Simulation summary

Mg₂Hf₂Pt₄SbAs₃ [C2] by r2SCAN meta-GGA -> mean interatomic distance between antimony and its 10 nearest neighbouring atoms 2.938 Å, mean interatomic distance between arsenic and its 10 nearest neighbouring atoms 2.918 Å